First-principles data

PuIn5 (Cmmm) by r²SCAN → G-modulus 17 GPa, elastic modulus (E) 46 GPa
ilmenite nickel titanium trioxide, ion: Cu, by: interstitial, directions: 1 by a search for hops corrected in HSE06 (with a learned potential, which alone relaxed some or all structures) → HSE06 migration barrier of interstitial Cu along the lowest-energy path 1.552 eV
dicesium tetramolybdate (P-1) by r²SCAN → r2SCAN-calculated ε_inf 3.43
CaYCu4Si4 (P4/mmm) by GGA-PBEsol → ΔEf -0.56 eV per atom